First-principles data

formula & case & method & remark & Fermi contact hyperfine parameter a of ⁷⁷Se [MHz] & anisotropic ⁷⁷Se hyperfine coupling constant b (A∥ = a + 2b) [MHz] \\
\hline
Si-I & Ge–Se complex (Ge_{Si}–Se_{Si}), charge +1, spin 1/2, about C3v symmetry, nucleus: Se with 3 Si at 2.49 to 2.51 Å and 1 Ge at 2.66 Å, part of the defect, 2.66 Å from the atom with the most spin & r2SCAN on HSE06 geometries & probably depends on the cell's size; the isotropic part lacks core polarization; in a test radical the isotropic part was over 25% off the all-electron value & 1623 & -1.73 \\